At the DFT (r2SCAN) level, Ga<sub>3</sub>Ir<sub>4</sub>La<sub>2</sub>Zn (space group P-4m2) shows a ρ × λ (worst axis) of 29.8 ×10⁻¹⁶ Ω m².
At the DFT (r2SCAN) level, BaPt2Ga3 (space group Cmcm) shows a ρ × λ (worst axis) of 27.1 ×10⁻¹⁶ Ω m².
According to r²SCAN+rVV10, BiGeTe3 (space group P21/m) has a ρ × λ (worst axis) of 158 ×10⁻¹⁶ Ω m².
At the DFT (r2SCAN) level, AsGe<sub>4</sub>Th<sub>5</sub> (space group I4/m) shows a ρ × λ (worst axis) of 34.3 ×10⁻¹⁶ Ω m².
At the DFT (r2SCAN) level, AuCu<sub>3</sub>Zn<sub>2</sub> (space group C2/c) shows a ρ × λ (worst axis) of 9.18 ×10⁻¹⁶ Ω m².
At the DFT (r2SCAN) level, CoGaSc<sub>4</sub> (space group C2/c) shows a ρ × λ (worst axis) of 33.2 ×10⁻¹⁶ Ω m² and a spin polarization P of the electric current of -8 %.
At the r²SCAN+rVV10 level, FeSe<sub>4</sub>Ta (space group P2/m) shows a ρ × λ (worst axis) of 278 ×10⁻¹⁶ Ω m².
At the DFT (r2SCAN) level, NbTi<sub>3</sub> (space group P6<sub>3</sub>/mmc) shows a ρ × λ (worst axis) of 8.99 ×10⁻¹⁶ Ω m².
According to DFT (r2SCAN), Ga<sub>3</sub>InIr<sub>4</sub>La<sub>2</sub> (space group P-4m2) has a ρ × λ (worst axis) of 26.9 ×10⁻¹⁶ Ω m².
According to DFT (r2SCAN), GaNdPd (space group Pnma) has a ρ × λ (worst axis) of 25.7 ×10⁻¹⁶ Ω m².
At the DFT (r2SCAN) level, Sr3Ag4Zn2 (space group C2/m) shows a ρ × λ (worst axis) of 23.4 ×10⁻¹⁶ Ω m².
According to DFT (r2SCAN), YRuAl5 (space group P4/mmm) has a ρ × λ (worst axis) of 21.9 ×10⁻¹⁶ Ω m².
At the DFT (r2SCAN) level, Ca3Ir3Zn (space group Cmcm) shows a ρ × λ (worst axis) of 28.7 ×10⁻¹⁶ Ω m².
At the DFT (r2SCAN) level, GaInPd<sub>2</sub>Sc<sub>4</sub> (space group R-3m) shows a ρ × λ (worst axis) of 12.0 ×10⁻¹⁶ Ω m².
According to DFT (r2SCAN), Ni<sub>31</sub>Si<sub>12</sub> (space group P321) has a ρ × λ (worst axis) of 29.9 ×10⁻¹⁶ Ω m².
According to DFT (r2SCAN), Au<sub>8</sub>Ca<sub>3</sub>In (space group R3m) has a ρ × λ (worst axis) of 23.1 ×10⁻¹⁶ Ω m².
At the DFT (r2SCAN) level, AuPd<sub>2</sub>Sc (space group P4/mmm) shows a ρ × λ (worst axis) of 40.9 ×10⁻¹⁶ Ω m².
According to DFT (r2SCAN), AgErGe (space group P-62m) has a ρ × λ (worst axis) of 217 ×10⁻¹⁶ Ω m².
At the DFT (r2SCAN) level, C<sub>3</sub>Fe<sub>17</sub>Tm<sub>2</sub> (space group R-3m) shows a ρ × λ (worst axis) of 25.3 ×10⁻¹⁶ Ω m² and a spin polarization P of the electric current of 54 %.
According to r²SCAN+rVV10, BaPdSb (space group P6<sub>3</sub>/mmc) has a ρ × λ (worst axis) of 143 ×10⁻¹⁶ Ω m².
At the DFT (r2SCAN) level, SrMg2Ge2 (space group I4/mmm) shows a ρ × λ (worst axis) of 39.3 ×10⁻¹⁶ Ω m².
At the DFT (r2SCAN) level, In<sub>4</sub>Mg<sub>5</sub> (space group P6<sub>3</sub>/mcm) shows a ρ × λ (worst axis) of 12.2 ×10⁻¹⁶ Ω m².
At the DFT (r2SCAN) level, Sr5Au2Sn (space group I4/mcm) shows a ρ × λ (worst axis) of 45.0 ×10⁻¹⁶ Ω m² and a spin polarization P of the electric current of -6 %.
At the DFT (r2SCAN) level, SrCu2Zn (space group R-3m) shows a ρ × λ (worst axis) of 27.4 ×10⁻¹⁶ Ω m².
At the DFT (r2SCAN) level, LaPtSn<sub>3</sub> (space group Cmmm) shows a ρ × λ (worst axis) of 82.7 ×10⁻¹⁶ Ω m².
At the DFT (r2SCAN) level, PtAu2Zn3 (space group C2/c) shows a ρ × λ (worst axis) of 12.3 ×10⁻¹⁶ Ω m².
According to DFT (r2SCAN), NpPt<sub>5</sub>Si (space group P4/mmm) has a ρ × λ (worst axis) of 62.5 ×10⁻¹⁶ Ω m².
At the DFT (r2SCAN) level, Fe<sub>3</sub>MnZr<sub>2</sub> (space group P6<sub>3</sub>/mmc) shows a ρ × λ (worst axis) of 30.5 ×10⁻¹⁶ Ω m² and a spin polarization P of the electric current of 27 %.
According to DFT (r2SCAN), Al<sub>3</sub>Ga<sub>2</sub>IrSc<sub>3</sub> (space group P-62m) has a ρ × λ (worst axis) of 25.8 ×10⁻¹⁶ Ω m².
According to DFT (r2SCAN), Sc5HfRh4 (space group P4/mmm) has a ρ × λ (worst axis) of 24.2 ×10⁻¹⁶ Ω m².
According to DFT (r2SCAN), Au<sub>2</sub>La<sub>3</sub>Mg<sub>3</sub>Pd (space group P-62m) has a ρ × λ (worst axis) of 17.3 ×10⁻¹⁶ Ω m².
At the DFT (r2SCAN) level, As<sub>2</sub>CuPdSr (space group P4/nmm) shows a ρ × λ (worst axis) of 46.6 ×10⁻¹⁶ Ω m².